At the HSE level, Au9LiPt2 (space group P-3m1) (remark: without LO-TO splitting) shows a top zone-centre optical mode of 274 1/cm.

At the r²SCAN level, Cd3MgS2Te2 (space group Fmm2) (remark: without LO-TO splitting) shows a top zone-centre optical mode of 317 1/cm.

At the PET-OMat-S (machine-learned potential) level, As4Ga3In2N (space group R3m) (+1% biaxial strain in the (0001) plane) (remark: without LO-TO splitting) shows a top zone-centre optical mode of 541 1/cm.

At the r²SCAN level, ZnHgO2 (space group C2/c) (-3% biaxial strain in the (001) plane) (remark: without LO-TO splitting) shows a top zone-centre optical mode of 627 1/cm.